Computed values

formula & system & functional & remark & b(⁹¹Zr) (axial hf coupling, A∥ = a + 2b) [MHz] \\
\hline
monoclinic ZrO2 & complex formed by a silicon substitutional on zirconium and a germanium substitutional on zirconium, charge -1, spin 1/2, about C1 symmetry, nucleus: Zr with 7 O at 2.05 to 2.27 Å, 3.64 Å from the atom with the most spin & r²SCAN on HSE06 geometries & this charge is never the stable one; the isotropic part lacks core polarization; in a test radical the isotropic part was over 25% off the all-electron value & -1.14 \\